With r2SCAN meta-GGA, we obtain for tetragonal Ta5Se2 (I4/mmm) a ħω_max of 26 meV.

With r2SCAN meta-GGA, we obtain for MgIn3 (Pm-3m) a ħω_max of 21 meV.

Calculations on CsCl-type YAu with r2SCAN meta-GGA yield a ħω_max of 22 meV.

Calculations on cubic Li2IrIn (F-43m) with PBEsol+SOC yield a ħω_max of 51 meV.

With r2SCAN meta-GGA, we obtain for A15 V3Sb (Pm-3n) a ħω_max of 36 meV.

Calculations on rhombohedral InTi3Se6 (R-3) with r2SCAN meta-GGA yield a ħω_max of 41 meV.

Calculations on CB electrons in 1T-SnSe2 with PBEsol on HSE06 bands yield a ħω_max of 31 meV.

Calculations on Nb3Mo5 (Im-3m) with r2SCAN meta-GGA yield a ħω_max of 33 meV.